Computed values

## Mo3Al (space group Pm-3n), dissolved Be, rich limits set by the pure elements or spontaneous vacancies, ignoring other compounds
r²SCAN results
remark: this method missed its lab check; this route is in doubt
Mo-rich equilibrium activation enthalpy of diffusion via V_Mo, with its most stable site as the zero of energy: 7.25 eV
Al-rich equilibrium activation enthalpy of diffusion via V_Mo, with its most stable site as the zero of energy: 5.54 eV